Simulation summary

At the PBE level, the (010) surface of Cd3ZnS2Se2 in Cm (8.4 Å film) shows a surface energy of 0.3 J/m2. At the PBE+U level, the monoclinic ZnSiO₃ (100) surface in No. 12 (17.8-Å-thick slab) (remark: doubtful: it includes the strain energy of another functional's geometry) shows a surface energy of 1.9 J/m2.